Simulation summary

Task: estimate the PBEsol result for GaAlAsP (Pmm2) (at 3 GPa).
Answer: mean atomic volume 20.8 A^3/atom

Q: What does r²SCAN give for Pt3Ni4Ge3Si (P3m1, #156)?
A: The ΔE_f is -0.31 eV/atom.